{"formula": "Ga-Zn-O in the amorphous phase (Ga:Zn at. ratio 5:1)", "case": "Ga atom (bonded to 4 O; 2.66 Å from the defect) at interstitial H (charge -1; as H on metal; nearest metals Ga at 1.7 Å, Ga at 1.9 Å, Ga at 2.7 Å, Ga at 3.3 Å and Ga at 3.4 Å)", "xc": "DFT (r2SCAN)", "remark": "not checked against measurements; a learned potential made the glass; usually not the lowest form at this charge; without the cell's charged background, about 0.2 eV higher per unit of positive charge; with the core hole its sign may differ", "initial-state Ga 1s core-level shift (CLS) from the mean Ga binding energy in the defect-free film [eV]": 0.01, "initial-state chemical shift of the Ga 1s XPS binding energy from the same atom's defect-free value [eV]": -0.08}
{"formula": "amorphous Ga2O3", "case": "Ga atom (bonded to 5 O; to 6 O without the defect; 1.86 Å from the defect) at an O vacancy (charge +2; the missing O was bonded to 3 Ga; nearest metals Ga at 1.9 Å, Ga at 1.9 Å, Ga at 2.0 Å, Ga at 3.1 Å and Ga at 3.2 Å)", "xc": "DFT (r2SCAN)", "remark": "not checked against measurements; a learned potential made the glass; without the cell's charged background, about 0.2 eV higher per unit of positive charge; with the core hole its sign may differ", "initial-state Ga 1s core-level shift (CLS) from the mean Ga binding energy in the defect-free film [eV]": 0.08, "initial-state chemical shift of the Ga 1s XPS binding energy from the same atom's defect-free value [eV]": 0.49}
{"formula": "Ga-Zn-O in the amorphous phase (Ga:Zn at. ratio 2:1)", "case": "Ga atom (bonded to 4 O; 2.06 Å from the defect) at an O vacancy (charge +2; the missing O was bonded to 3 Ga; nearest metals Ga at 1.9 Å, Ga at 1.9 Å, Ga at 2.1 Å, Ga at 3.2 Å and Zn at 3.5 Å)", "xc": "DFT (r2SCAN)", "remark": "not checked against measurements; a learned potential made the glass; includes a lasting rearrangement of the glass; without the cell's charged background, about 0.2 eV higher per unit of positive charge; with the core hole its sign may differ", "initial-state Ga 1s core-level shift (CLS) from the mean Ga binding energy in the defect-free film [eV]": 0.58, "initial-state chemical shift of the Ga 1s XPS binding energy from the same atom's defect-free value [eV]": 0.28}
{"formula": "amorphous InGaZnO_x (In/Ga/Zn molar ratio 1/4/1)", "case": "Ga atom (bonded to 4 O; 2.83 Å from the defect) at an O vacancy (charge +2; the missing O was bonded to 1 In, 2 Ga and 1 Zn; nearest metals In at 2.4 Å, Ga at 2.5 Å, Zn at 2.7 Å, Ga at 2.8 Å and Zn at 3.2 Å)", "xc": "DFT (r2SCAN)", "remark": "not checked against measurements; a learned potential made the glass; includes a lasting rearrangement of the glass; without the cell's charged background, about 0.2 eV higher per unit of positive charge; with the core hole its sign may differ", "initial-state Ga 1s core-level shift (CLS) from the mean Ga binding energy in the defect-free film [eV]": 0.18, "initial-state chemical shift of the Ga 1s XPS binding energy from the same atom's defect-free value [eV]": -0.01}